Calculated properties

Task: estimate the rVV10 result for a nanosheet of MoVSe2Te2 (Pm) (2L).
Answer: net magnetization 0.13 μ_B/atom

Task: estimate the HSE06 result for the (10-11) surface of Cr2Pd2C (R-3m) (7.2 Å film).
Answer: net magnetization 1.22 μ_B/atom

Task: estimate the PBEsol result for Cr2GaC (11-20) (R3m) (film thickness 7.1 Å).
Answer: net magnetization 0.44 μ_B/atom

Q: What does HSE06 give for Co2PdNi6 (001) (C2/m) (film thickness 21.3 Å)?
A: The net magnetization is 1.04 μ_B/atom.

Q: What does r2SCAN give for RuCo2Ni2 (100) (C2/m) (film thickness 3.6 Å)?
A: The net magnetization is 1.20 μ_B/atom.

Task: estimate the r2SCAN result for the (101) surface of MnAl (I41/amd) (9.9 Å film).
Answer: net magnetization 1.57 μ_B/atom

Task: estimate the HSE06 result for RuCo2GeSi2 (110) (P4mm) (film thickness 6.1 Å).
Answer: net magnetization 0.34 μ_B/atom

Task: estimate the MS0 result for Hf2MoO6 (C2/m).
Answer: net magnetization 0.22 μ_B/atom

Task: estimate the vdW-DF2 result for Co2B (100) (I4/mcm) (film thickness 9.8 Å).
Answer: net magnetization 0.67 μ_B/atom

Q: What does PBEsol give for TaW2Co12 (I4/m)?
A: The net magnetization is 0.69 μ_B/atom.

Task: estimate the PBEsol result for Mn3Sn (P63/mmc).
Answer: net magnetization 1.23 μ_B/atom

Q: What does HSE06 give for Sr2CuGe2O7 (100) (P-42_1m) (film thickness 4.1 Å)?
A: The net magnetization is 0.08 μ_B/atom.

Task: estimate the PBEsol result for TbIr2Ge2 (100) (P4/nmm) (film thickness 6.3 Å).
Answer: net magnetization 1.16 μ_B/atom

Q: What does PBEsol+SOC give for L12 VCo3 (111) (film thickness 4.0 Å) (remark: doubtful)?
A: The net magnetization is 0.64 μ_B/atom.

Q: What does PBEsol give for a (11-20) surface slab of TiV2C2 (slab thickness of about 7 Å, indexed in the ordered cell, Ti atoms nearest the surface replaced with Mo)?
A: The net magnetization is 0.08 μ_B/atom.

Task: estimate the r2SCAN result for AuCoO2 (11-20) (R-3m) (film thickness 4.3 Å).
Answer: net magnetization 0.63 μ_B/atom